Calculated properties

According to DD-PBE0 on HSE06 geometries, Fe_{C} in carbon (Fd-3m, no. 227) (charge -1, spin 1/2, about C3v symmetry, nucleus: C with 4 C at 1.49 to 1.55 Å, 2.51 Å from the atom with the most spin, mean of 3 alike) has an isotropic HFCC for ¹³C of -12.1 MHz, a ¹³C anisotropic hyperfine parameter b (A∥ = a + 2b) of 0.55 MHz and a local spin population from Voronoi analysis of 0.001 electrons.
At the DD-PBE0 on HSE06 geometries level, the Ti_{Si}–S_{C} center in 4H-silicon carbide (P6_3mc, no. 186) (4H polytype, charge +1, spin 1/2, on the quasi-cubic site of C and the quasi-cubic site of Si, about Cs symmetry, nucleus: C with 3 Si at 1.83 to 1.84 Å and 1 Ti at 2.04 Å, 2.04 Å from the atom with the most spin, mean of 2 alike) (remark: not fully relaxed) shows an isotropic HFCC for ¹³C of -7.75 MHz, a ¹³C anisotropic hyperfine parameter b (A∥ = a + 2b) of 2.50 MHz and a local spin population from Voronoi analysis of 0.028 electrons.